Computed values

r2SCAN, without spin-orbit coupling, at 300 K run on Zn35MnO36 (space group P3m1) finished: conduction-band density of states effective mass = 0.13 m₀, valence-band DOS effective mass = 6.92 m₀
r2SCAN+rVV10 run on hieratite (KSF) finished: conduction-band density of states effective mass = 0.56 m₀, valence-band DOS effective mass = 22.45 m₀, smallest vertical gap to the next band up among states near the conduction band edge = 2.49 eV, minimum directional electron effective mass = 0.56 m₀, effective electron mass mn* in the direction of largest mass = 0.56 m₀, abs(Ec↑ − Ec↓) = 0.00 eV